{"formula": "Ru3TaGe2", "sg": "P4/mmm, No. 123", "case": "(101)-oriented surface, 11.4 Å slab", "xc": "r2SCAN", "mean distance to the nearest neighbour [Å]": 2.540, "distance between the film's outermost nuclei [Å]": 10.68, "shortest distance between two atoms [Å]": 2.434}